{"compound": "MgZrS3", "space_group": "C2/m", "system": "neutral Va_S", "method": "r²SCAN+rVV10", "vacancy-induced change in total magnetic moment [Bohr magnetons]": 0.00}
{"compound": "Pd5Tl3", "space_group": "C2/c", "system": "neutral Va_Pd", "method": "r2SCAN", "vacancy-induced change in total magnetic moment [Bohr magnetons]": 0.00}
{"compound": "Cu6ZnO8", "space_group": "Fm-3m", "system": "neutral Va_O", "method": "r2SCAN", "vacancy-induced change in total magnetic moment [Bohr magnetons]": -0.66}
{"compound": "Ge5Te2S8", "space_group": "P-4", "system": "neutral Va_Ge", "method": "r2SCAN", "vacancy-induced change in total magnetic moment [Bohr magnetons]": 0.00}
{"compound": "LiLa3Mg2Ag3As6", "space_group": "P31m", "system": "neutral Va_Mg", "method": "r2SCAN", "vacancy-induced change in total magnetic moment [Bohr magnetons]": 0.00}
{"compound": "CsY2AsS2", "space_group": "P-3m1", "system": "neutral Va_S", "method": "r2SCAN", "vacancy-induced change in total magnetic moment [Bohr magnetons]": 1.04}
{"compound": "ScHBr2", "space_group": "P63/mmc", "system": "neutral Sc vacancy", "method": "r2SCAN", "vacancy-induced change in total magnetic moment [Bohr magnetons]": 1}
{"compound": "HfPtSi", "space_group": "Pnma", "system": "neutral Va_Hf", "method": "r2SCAN", "vacancy-induced change in total magnetic moment [Bohr magnetons]": 0.00}
{"compound": "W2NiRu", "space_group": "Cmcm", "system": "neutral Va_Ni", "method": "r2SCAN", "vacancy-induced change in total magnetic moment [Bohr magnetons]": 0.00}
{"compound": "Hf3NiPt2Sn3", "space_group": "Imm2", "system": "neutral Ni vacancy", "method": "r2SCAN", "vacancy-induced change in total magnetic moment [Bohr magnetons]": 0.00}
{"compound": "SrLaMgFeO6", "space_group": "P21/m", "system": "neutral Va_O", "method": "r²SCAN+rVV10", "vacancy-induced change in total magnetic moment [Bohr magnetons]": 1.73}
{"compound": "Sr12Ca4BiAs3Te10", "space_group": "R3m", "system": "neutral Te vacancy", "method": "r²SCAN+rVV10", "vacancy-induced change in total magnetic moment [Bohr magnetons]": 0.00}
{"compound": "CuIn3Se5", "space_group": "P21", "system": "neutral Va_Cu", "method": "r²SCAN+rVV10", "vacancy-induced change in total magnetic moment [Bohr magnetons]": 0.00}
{"compound": "Hf2ZrN2", "space_group": "R-3m", "system": "neutral Va_N", "method": "r2SCAN", "vacancy-induced change in total magnetic moment [Bohr magnetons]": 0.00}
{"compound": "FeAlN2", "space_group": "I-42d", "system": "neutral Va_Al", "method": "r2SCAN", "vacancy-induced change in total magnetic moment [Bohr magnetons]": 3}
{"compound": "Ir2Ga", "space_group": "P2/m", "system": "neutral Va_Ir", "method": "r2SCAN", "vacancy-induced change in total magnetic moment [Bohr magnetons]": 0.00}
{"compound": "Mg10Zn10W6ON24Te", "space_group": "P3", "system": "neutral Va_Zn", "method": "r2SCAN", "vacancy-induced change in total magnetic moment [Bohr magnetons]": 0.00}
{"compound": "LuY9Co8Al6", "space_group": "Pm", "system": "neutral Va_Y", "method": "r2SCAN", "vacancy-induced change in total magnetic moment [Bohr magnetons]": 0.33}
{"compound": "LiMg4SbTe3", "space_group": "R3m", "system": "neutral Te vacancy", "method": "r²SCAN+rVV10", "vacancy-induced change in total magnetic moment [Bohr magnetons]": 0.00}
{"compound": "La2IrSi3", "space_group": "Fddd", "system": "neutral La vacancy", "method": "r²SCAN+rVV10", "vacancy-induced change in total magnetic moment [Bohr magnetons]": 0.00}
{"compound": "PbTi15O32", "space_group": "P-4m2", "system": "neutral O vacancy", "method": "r2SCAN", "vacancy-induced change in total magnetic moment [Bohr magnetons]": 0.00}
{"compound": "Ca2Mg2As2Se", "space_group": "R-3m", "system": "neutral Se vacancy", "method": "r2SCAN", "vacancy-induced change in total magnetic moment [Bohr magnetons]": 0.00}
{"compound": "Cs9Ag3Sb2I6", "space_group": "R-3m", "system": "neutral I vacancy", "method": "r²SCAN+rVV10", "vacancy-induced change in total magnetic moment [Bohr magnetons]": 0.62}
{"compound": "kotoite-type cadmium orthoborate", "system": "neutral Va_O", "method": "r2SCAN", "vacancy-induced change in total magnetic moment [Bohr magnetons]": 0.00}
{"compound": "Lu2YN3", "space_group": "Immm", "system": "neutral Va_N", "method": "r2SCAN", "vacancy-induced change in total magnetic moment [Bohr magnetons]": 0.00}
{"compound": "SnIrO4", "space_group": "Cmmm", "system": "neutral Va_O", "method": "r2SCAN", "vacancy-induced change in total magnetic moment [Bohr magnetons]": 0.92}
{"compound": "In2Al(BO3)3", "space_group": "P-3c1", "system": "neutral O vacancy", "method": "HSE06", "vacancy-induced change in total magnetic moment [Bohr magnetons]": 0.00}
{"compound": "Mn2InN", "space_group": "R-3m", "system": "neutral In vacancy", "method": "r2SCAN", "vacancy-induced change in total magnetic moment [Bohr magnetons]": 0.44}
{"compound": "Th3Ni3Sb4", "space_group": "I-43d", "system": "neutral Va_Ni", "method": "r2SCAN", "vacancy-induced change in total magnetic moment [Bohr magnetons]": 0.00}
{"compound": "Sc4CuAu3", "space_group": "Im-3m", "system": "neutral Cu vacancy", "method": "r2SCAN", "vacancy-induced change in total magnetic moment [Bohr magnetons]": 0.00}
{"compound": "Magnéli phase Ti6O11", "system": "neutral Va_O", "method": "r²SCAN+U", "vacancy-induced change in total magnetic moment [Bohr magnetons]": 2}
{"compound": "Y5Ag2Bi", "space_group": "I4/mcm", "system": "neutral Bi vacancy", "method": "PBEsol", "vacancy-induced change in total magnetic moment [Bohr magnetons]": 0.00}